adsorbate-free Si(001)-2×1 with SB steps in the rebonded configuration, reaction GeH4(g) → GeH3* + H* (dissociative adsorption) at two neighbouring rebonded atoms at a step's foot (bare Si and bare Si), 4.73 nm² simulation cell by r2SCAN+rVV10 (remark: this method missed its lab check on barriers; a structure isn't fully relaxed; the steps were kept buckled, though a level form with spins is lower in some methods) -> reverse reaction barrier 2.25 eV
interface model 3 of SiO₂ on Si(001), Si dangling bond (backed by three Si, a model of the Pb1 centre) near the interface, 1.0 Å into the Si from interface 1, total charge +1, reaction: Si-H → bare Si + H in a nearby bond by DFT-HSE06 (remark: one path at one site in one model; this method missed its lab check) -> activation energy of the reverse reaction 0.51 eV
(110) RuAl with 4.0 Cl nm⁻² on its terrace, etch step *AlCl2 + *Cl → AlCl3(g) (the Al is an adatom, and takes Cl from the terrace), in-plane supercell area: 1.00 nm2 by r2SCAN+rVV10 (remark: not checked against measurements; r2SCAN+rVV10's magnetism here may be an artefact) -> reverse activation energy from the adsorbed products 0.14 eV
a Si dangling bond (backed by three Si) near the interface of HfSiO4 on Si(001), 0.6 Å into the Si from interface 1, the upper (001) face of Si against HfSiO4, total charge 0, reaction: Si• + H2 → Si-H + H by RPBE (remark: one path at one site in one model; the released atom ends up bonded, not free; the products have a lower arrangement; the same calculation in HSE06 missed its lab check) -> activation energy of the reverse reaction 0.03 eV, energy of reaction (final minus initial state) 1.08 eV
clean m-ZrO₂(1̄11), etch step *ZrF + HF(g) → *ZrF-F + H (on 1 O) (HF splitting its H-F bond; once the site has reacted with 1 HF), in-plane supercell area: 1.33 nm2 by rev-vdW-DF2//r2SCAN+rVV10 (remark: not checked against measurements; a higher saddle may lie on the way; the saddle covers only a later part of the step; the saddle covers only part of the step) -> Ea,rev 0.05 eV
pristine MgO(100), etch step SF4(g) → F (on 1 Mg) + SF3 (on 2 Mg and 1 O) (SF4 breaking its S-F bond), lateral cell size: 1.41 nm² by HSE06-D3(BJ)//r2SCAN+rVV10 (remark: not checked against measurements; a barrierless path may exist; the path starts from an adduct; the saddle covers only a later part of the step; the saddle covers only part of the step) -> activation energy of the reverse reaction 0.17 eV
Si₀.₂₅Ge₀.₇₅(001) 2×1 surface with spectator H adatoms away from the reaction site, reaction Ge2H6(g) → GeH3* + GeH3* (dissociative adsorption) at the two atoms of one dimer (bare Si and bare Si), 2.51 nm² simulation cell by HSE06-D3(BJ)//r2SCAN+rVV10 with a ωB97M-V cluster correction (remark: r2SCAN+rVV10 missed its lab check on barriers; a lower path may exist; one random arrangement of the alloy; other bonds change too; the product isn't quite the equation's) -> reverse reaction barrier 1.65 eV
α-cristobalite SiO₂(101) with 4.9 single Si-OH groups per nm², reaction O-Hf(NEtMe)3* → O-Hf(NEtMe)(NMeCHMe)* + HNEtMe (hydrogen transfer between ligands; following O-H* + Hf(NEtMe)4 → O-Hf(NEtMe)3* + HNEtMe; the grafted Hf is bonded to one O and one OH of the surface), 1.63 nm² simulation cell by RPBE//r2SCAN+rVV10 (remark: not checked against measurements; other bonds change too) -> reverse activation energy from the adsorbed products 0.66 eV, energetic span of the reaction path, desorption included (largest rise from any state to a later one) 1.52 eV
O vacancy defect near the interface of an amorphous Al₂O₃ film with a β-Ga₂O₃(2̄01) substrate, 1.1 Å into the β-Ga2O3 from interface 1, total charge +1, reaction: H in the O vacancy → the vacancy + H on a nearby anion by DFT-HSE06 (remark: one path at one site in one model; the products have a lower arrangement; not checked against measurements) -> activation energy of the reverse reaction 0.40 eV, energy of reaction (final minus initial state) 1.13 eV
W(110) surface, no adsorbates or surface termination groups, reaction WCl4* → WCl3* + Cl* (further dissociation; following WCl5 → WCl4* + Cl*; the grafted W is bonded to four W of the surface), 1.13 nm² simulation cell by r2SCAN+rVV10 (remark: not checked against measurements; other bonds change too) -> reverse reaction barrier 1.58 eV
(110) NiAl with 1.1 Cl nm⁻² on its terrace, etch step *NiCl + *Cl → NiCl2(g) (the Ni is an adatom, and takes Cl from the terrace), in-plane supercell area: 0.92 nm2 by rev-vdW-DF2//r2SCAN+rVV10 (remark: not checked against measurements; a structure isn't fully relaxed; the saddle may be that of another motion) -> reverse activation energy from the adsorbed products 0.16 eV
O-vacancy defect near the interface of an amorphous Al₂O₃ film on amorphous InGaZnO₄, 1.6 Å into the amorphous InGaZnO4 from interface 2, total charge +1, reaction: H in the O vacancy → the vacancy + H on a nearby anion by DFT-r2SCAN (remark: one path at one site in one model; the products have a lower arrangement; not checked against measurements) -> activation energy of the reverse reaction 0.83 eV, energy of reaction (final minus initial state) 0.66 eV
a Si dangling bond (backed by three C) near the interface of SiO2 on the polar faces of 4H-SiC, 0.8 Å into the 4H-SiC from interface 1, the Si face, (0001), of 4H-SiC against SiO2, total charge 0, reaction: Si• + NH3 → Si-NH2 + H by RPBE (remark: one path at one site in one model; an end point may not be fully relaxed; more than one step, with one saddle converged; not checked against measurements) -> activation energy of the reverse reaction 0.28 eV
β-Si₃N₄(0001) with 6.0 × 10¹⁴ OH/cm² and 6.0 × 10¹⁴ NH/cm², etch step (*N)2(*NH)SiF + H2O(g) → (*N)(*NH)SiF(OH) + *NH (H2O breaking the Si-N back bond (to *N)), lateral cell size: 1.50 nm² by HSE06-D3(BJ)//r2SCAN+rVV10 with a CCSD(T) cluster correction (remark: r2SCAN+rVV10 missed its lab check on barriers; a higher saddle may lie on the way; the saddle covers only a later part of the step; the saddle covers only part of the step; the saddle may be that of another motion; the surface is metastable, as it has a lower form) -> activation energy of the reverse reaction 0.90 eV
a Si dangling bond (backed by three O) near the interface of SiO2 on Si0.75Ge0.25(001) strained to Si, 3.6 Å into the amorphous SiO2 from interface 2, total charge 0, reaction: Si• + H2 → Si-H + H by LC-ωPBE (remark: one path at one site in one model; the products have a lower arrangement; the same calculation in HSE06 missed its lab check) -> activation energy of the reverse reaction 0.27 eV, energy of reaction (final minus initial state) 0.27 eV
regular O site near the interface between amorphous InGa₃Zn₂O₈ and amorphous Al₂O₃ on top of it, 4.0 Å into the amorphous InGa3Zn2O8 from interface 1, total charge +1, reaction: O-H → H on another O, sought towards the channel's middle by HISS (remark: one path at one site in one model; the products have a lower arrangement; not checked against measurements) -> activation energy of the reverse reaction 0.67 eV, energy of reaction (final minus initial state) -0.61 eV